DFT results

Task: estimate the GGA-PBEsol result for the (10-10) facet of Mn3Ga (space group P63/mmc) (13.2 Å thin film) (remark: not the ground state; doubtful: the cells may be in different spin or electronic states, so their differences needn't come from the stated change).
Answer: net magnetization 0.28 μB/atom

Q: What does HISS give for a (10-10) surface slab of Hf6CuTe2 (thickness ≈ 13 Å, indices referred to the ordered cell, Zr substituted for the outermost Hf)?
A: The net magnetization is 0.23 μB/atom.

Q: What does GGA-PBEsol give for the (010) facet of V2FePt3 (space group Cmmm) (22.6 Å thin film) (remark: not the ground state; doubtful)?
A: The net magnetization is 0.23 μB/atom.

Q: What does r²SCAN give for a (010) film of Fe2C (about 10 Å thick)?
A: The net magnetization is 1.34 μB/atom.

Task: estimate the GGA-PBEsol result for Hf4Ta4Mn7Ru (space group P-43m).
Answer: net magnetization 0.08 μB/atom

Task: estimate the LDA result for the (010) facet of Ga2V2O7 (space group C2/m) (8.5 Å thin film).
Answer: net magnetization 0.18 μB/atom

Q: What does r²SCAN give for Ir2Co4Ni (space group Imm2)?
A: The net magnetization is 1.44 μB/atom.

Q: What does v2-sregTM give for FePd2O6 (space group P-31m)?
A: The net magnetization is 0.22 μB/atom.

Q: What does HSE give for the (110) surface of Mg4CuO5 (space group I4/mmm) (4.2 Å film)?
A: The net magnetization is 0.10 μB/atom.

Task: estimate the r²SCAN result for CrRh3 (space group Pm-3m).
Answer: net magnetization 0.46 μB/atom

Task: estimate the HSE result for the (010) facet of PdNi3 (space group C2/m) (3.9 Å thin film) (remark: doubtful: the cells may be in different spin or electronic states, so their differences needn't come from the stated change).
Answer: net magnetization 0.83 μB/atom

Task: estimate the GGA-PBEsol result for the (100) surface of Rb2RuCl5Br (space group I4mm) (3.5 Å film).
Answer: net magnetization 0.22 μB/atom

Q: What does r²SCAN give for the (001) facet of Fe2Co3Ni4 (space group C2/m) (10.5 Å thin film)?
A: The net magnetization is 1.58 μB/atom.

Task: estimate the HSE06+D3(BJ) result for a two-dimensional crystal of Zr2VSe6 (space group R-3) (layer count 1).
Answer: net magnetization 0.11 μB/atom

Task: estimate the HSE result for the (101) facet of Mg2TiAu3 (space group P4/mmm) (12.1 Å thin film).
Answer: net magnetization 0.21 μB/atom

Task: estimate the GGA-PBEsol result for the (10-10) surface of Mg2FeGa3 (space group P63/mmc) (4.5 Å film).
Answer: net magnetization 0.33 μB/atom

Task: estimate the GGA-PBEsol result for UAu2 (space group P6/mmm) (remark: not the ground state).
Answer: net magnetization 0.73 μB/atom

Task: estimate the HISS result for the (001) facet of CrRh2Te4 (space group C2/m) (17.8 Å thin film).
Answer: net magnetization 0.51 μB/atom

Task: estimate the LDA result for the (111) facet of Rh3Ni (space group Pm-3m) (8.6 Å thin film) (remark: doubtful).
Answer: net magnetization 0.36 μB/atom

Q: What does GGA-PBEsol give for CoNiCu4 (space group R-3m)?
A: The net magnetization is 0.25 μB/atom.

Q: What does HISS give for Ca2MgCoRh (space group C2/c)?
A: The net magnetization is 0.38 μB/atom.

Q: What does optB88-vdW give for the (100) facet of Fe2NiAs (space group I-4) (9.1 Å thin film)?
A: The net magnetization is 1.22 μB/atom.

Task: estimate the LAK result for BaSrFe4Se8 (space group P4/m) (remark: not the ground state).
Answer: net magnetization 0.85 μB/atom

Q: What does r²SCAN give for the (101) surface of MnFe2Ni3 (space group P4/nmm) (9.9 Å film)?
A: The net magnetization is 2.04 μB/atom.